First-principles data

When monoclinic ordered Sn0.2Ge0.8O (space group C2/m) is calculated with PBEsol, the density is 5.779 g/cm³, the mean distance to the nearest neighbour is 1.962 Å, the lattice constant a is 12.27 Å, the lattice constant b is 3.038 Å, the lattice constant c is 8.498 Å and the β of the conventional cell is 117.4 °.
When monoclinic ordered In0.75Al0.25Sb (space group Cm) is calculated with r2SCAN, the density is 5.288 g/cm³, the mean distance to the nearest neighbour is 2.758 Å, the lattice constant a is 16.94 Å, the lattice constant b is 4.555 Å, the lattice constant c is 7.886 Å and the β of the conventional cell is 117.6 °.
When monoclinic RePdO4 (space group P21/c) is calculated with r2SCAN, the density is 8.904 g/cm³, the mean distance to the nearest neighbour is 1.928 Å, the lattice constant a is 5.477 Å, the lattice constant b is 4.781 Å, the lattice constant c is 5.256 Å and the β of the conventional cell is 104.9 °.
We ran r2SCAN on trigonal Li2MoF6 (space group P312) and found that its density is 3.775 g/cm³, its mean distance to the nearest neighbour is 1.982 Å, its lattice constant a is 5.060 Å, its lattice constant c is 4.440 Å and its mean distance from the Mo site to its 6 nearest neighbours is 1.967 Å.